formula & symmetry & functional & result \\
\hline
NbV2In & P4/mmm & r2SCAN & C11 196 GPa; C12 85.8 GPa; C13 71.1 GPa; C33 175 GPa; C44 86.9 GPa; C66 77.8 GPa \\
Cs$_2$CuCl$_4$ (cesium tetrachlorocuprate) & Pnma & r²SCAN+rVV10 & minimum copper–chlorine bond distance d$_{min}$ 2.22 Å; minimum cesium–chlorine bond distance d$_{min}$ 3.42 Å \\
MgRh3In3 & R-3m & r2SCAN & volume-normalised absorption cross-section of a small spherical particle in water over 400–700 nm 26 μm²/μm³; volume-normalised absorption cross-section of a small spherical particle in water over 700–1350 nm 5.4 μm²/μm³ \\
C6H20Cl4N4 & C2/m & r²SCAN+rVV10 & Bader partial charge averaged over C sites 0.17 e; Bader partial charge averaged over H sites 0.33 e; Bader partial charge averaged over N sites -1.13 e; Bader partial charge averaged over Cl sites -0.76 e \\
ZnRu$_6$Ti$_5$ & Immm & r2SCAN & absorptive part of the interband relative permittivity at 3 eV 29; absorptive part of the interband relative permittivity at 5 eV 12 \\
Ni$_2$Sr$_3$Ge$_3$ & Cmcm & r2SCAN & worst-axis ρ$_{0λ}$ 51.1 ×10⁻¹⁶ Ω m² \\
YBS$_3$ & P2$_1$/c & r²SCAN + SOC & valence-band spin-splitting energy 0.00 meV; valence-band spin-splitting constant 0.00 eV Å; spin-orbit-induced spin splitting in the conduction band 0.00 meV; CB spin-splitting coefficient α 0.00 eV Å \\
ScV2B6 & P6/mmm & r2SCAN & smallest boron–boron separation d$_{min}$ 1.70 Å; minimum vanadium–boron bond distance d$_{min}$ 2.37 Å; minimum scandium–boron bond distance d$_{min}$ 2.39 Å \\
PtAu2Sn4 & C2/m & r2SCAN & minimum platinum–tin bond distance d$_{min}$ 2.72 Å; minimum gold–tin bond distance d$_{min}$ 2.75 Å \\
ThCuLiS$_3$ & Cmcm & r2SCAN & minimum copper–sulfur bond distance d$_{min}$ 2.29 Å; minimum thorium–sulfur bond distance d$_{min}$ 2.77 Å; minimum lithium–sulfur bond distance d$_{min}$ 2.83 Å \\
Rb2U2SnSe6 & C2/m & r²SCAN+rVV10 & enthalpy of formation -1.4 eV atom⁻¹ \\
SnV$_2$Ta & Ama2 & r2SCAN & enthalpy of formation -0.1 eV atom⁻¹ \\
AcSr$_2$KSe$_4$ & P2/m & r²SCAN+rVV10 & VBM-referenced center of mass of the occupied Se 4p partial DOS -1.31 eV \\
Ga$_3$IrCa$_2$ & P6$_3$/mmc & r2SCAN & iridium 5d occupation number per atom 8.2; occupied Ir 5d band center relative to the Fermi level -2.49 eV; gallium 4s occupation number per atom 1.2; occupied Ga 4s band center relative to the Fermi level -6.45 eV; gallium 4p occupation number per atom 2.6; occupied Ga 4p band center relative to the Fermi level -2.92 eV \\
C18H48GeSi3Sn & R3 & r²SCAN + SOC & spin-orbit splitting energy Δ$_0$ of the valence band 0.17 eV; valence-band spin-splitting energy 16 meV; valence-band spin-splitting constant 0.14 eV Å; spin-orbit-induced spin splitting in the conduction band 0.00 meV \\
Ta5VW2 & I4/mmm & r2SCAN & modulus of rigidity 64.8 GPa; E 176 GPa; lateral contraction ratio ν 0.36; mass per unit volume 16.2 g/cm^3; bulk modulus −V(∂P/∂V) 212 GPa; universal anisotropy factor A$_U$ 0.07 \\